Computed values

Task: estimate the r²SCAN+rVV10 result for perovskite BaTiO3 with 4 Hf for Ti in 8 formula units (one quasi-random cell, stress-free, space group Cc) (remark: not checked against measurements).
Answer: maximum atomic displacement of O relative to its ideal position 0.10 angstrom

Task: estimate the r²SCAN+rVV10 result for perovskite (SrTiO3)_4 containing 1 substitutional Ba at Sr positions ((111) film, +2% epitaxial strain, Pm phase) (remark: not checked against measurements; for one orientation of the dopants).
Answer: maximum atomic displacement of O relative to its ideal position 0.04 angstrom